Within MACE-MPA-0 (machine-learned potential), Se substituting for P (Se_{P}) in monoclinic CsCuNaP (space group P21/m) (1-in-8 replacement) is found to have a ΔE_sub of -0.83 eV.

Br substituting for O (Br_{O}) in tetragonal BaCu2O2 (space group I41/amd) (1-in-12 replacement) was studied in DFT (PBEsol), where its ΔE_sub equals 2.89 eV.

Within PET-OMat-S (machine-learned potential), Se substituting for Cl in NaCl (space group Immm) (under +0.75% of biaxial strain in the (110) plane, 1 in 16) is found to have a ΔE_sub of 3.40 eV.

Within MACE-MPA-0 (machine-learned potential), Pb substituting for In (Pb_{In}) (12-fold site) in tetragonal FeIn5La (space group P4/mmm) (1-in-20 replacement) (remark: not the ground state) is found to have a ΔE_sub of 0.18 eV.

Within HSE06 hybrid DFT, Ni substituting for Co (Ni_{Co}) in tetragonal CoIrMo2 (space group P4/mmm) (1-in-8 replacement) is found to have a ΔE_sub of -0.64 eV.

Within OFR2, Pt substituting for Pd (site 3 of 3) in Pd5Zn6 (space group C2/m) (1 in 15) (remark: doubtful: it includes the strain energy of another functional's geometry) is found to have a ΔE_sub of -0.07 eV.

Bi substituting for Ta (Bi_{Ta}) in wolframite-type scandium tantalate (1-in-4 replacement) was studied in r2SCAN meta-GGA, where its ΔE_sub equals 8.19 eV.

Y substituting for Pd in PdSe2 (space group Pa-3) (1 in 8) was studied in r2SCAN meta-GGA, where its ΔE_sub equals -2.97 eV.

Au substituting for Pt (Au_{Pt}) (next to 2 Ga, 8 Pt and 2 Ti) in tetragonal GaPt6Ti (space group P4/mmm) (1-in-24 replacement) was studied in r2SCAN+SOC (remark: doubtful: it includes the strain energy of another functional's geometry), where its ΔE_sub equals 0.64 eV.

Pb substituting for Ga (Pb_{Ga}) (6-fold site) in monoclinic Cu2Ga9Y3 (space group C2/m) (1-in-18 replacement) was studied in PET-OMat-S (machine-learned potential), where its ΔE_sub equals 1.19 eV.

Within DFT (PBEsol), Nb substituting for Ti in Ti3Pd (space group Pm-3n) (1 in 24) is found to have a ΔE_sub of 0.10 eV.

Within SevenNet-l3i5 (machine-learned potential), Hf substituting for Ti (Hf_{Ti}) in hexagonal Co3SiTi2 (space group P63/mmc) (1-in-12 replacement) is found to have a ΔE_sub of -0.06 eV.

Te substituting for S (Te_{S}) in monoclinic B2Cu2SSe3 (space group C2) (1-in-4 replacement) was studied in r2SCAN+D4, where its ΔE_sub equals 1.63 eV.

Mg substituting for Ag (Mg_{Ag}) in rhombohedral AgAlCu5Pt (space group R3m) (1-in-4 replacement) was studied in DFT (PBEsol), where its ΔE_sub equals -1.06 eV.

Rh substituting for Te in TeO3 (space group R-3c) (1 in 8) was studied in DFT (PBEsol), where its ΔE_sub equals 2.88 eV.

Sn substituting for Al (Sn_{Al}) (next to 4 Sb) in monoclinic Al3As2In4Sb5 (space group Cm) (1-in-9 replacement) was studied in MACE-MPA-0 (machine-learned potential), where its ΔE_sub equals 0.52 eV.

Pd substituting for Au in Y3Au2Al3 (space group P31m) (1 in 6) was studied in OFR2 (remark: doubtful: it includes the strain energy of another functional's geometry), where its ΔE_sub equals -0.14 eV.

Ti substituting for Hf (next to 6 N) in Hf2VCN2 (space group P3m1) (1 in 8) was studied in r2SCAN meta-GGA (remark: doubtful: the cells may differ in a second way, such as a distortion that only some of them made, so their differences needn't come from the stated change), where its ΔE_sub equals -0.11 eV.

Cd substituting for Ni (Cd_{Ni}) in cubic trinickel silicide (space group Pm-3m) (1-in-24 replacement) was studied in r2SCAN+rVV10, where its ΔE_sub equals 2.17 eV.

Mg substituting for Ga (Mg_{Ga}) (site 1 of 2) in monoclinic Al3Ga2P3Sb2 (space group Cm) (1-in-6 replacement) was studied in DFT-LDA (remark: doubtful: it includes the strain energy of another functional's geometry), where its ΔE_sub equals 0.05 eV.

Sn substituting for Ge (Sn_{Ge}) in hexagonal Ge2Ni3Ti (space group P63/mmc) (1-in-12 replacement) was studied in DFT-LDA (remark: doubtful: it includes the strain energy of another functional's geometry), where its ΔE_sub equals 0.73 eV.

Te substituting for As (Te_{As}) in orthorhombic Al4AsP2Sb (space group Amm2) (1-in-6 replacement) was studied in DFT (PBEsol) (remark: doubtful), where its ΔE_sub equals 0.75 eV.

Within DFT (PBEsol), Pt substituting for Pd (Pt_{Pd}) in MoSi2-type PdTi2 (space group I4/mmm) (1-in-9 replacement) is found to have a ΔE_sub of -0.82 eV.

Pb substituting for Sn (Pb_{Sn}) in L12 Pt3Sn (space group Pm-3m) (1-in-8 replacement) was studied in r2SCAN meta-GGA, where its ΔE_sub equals 1.09 eV.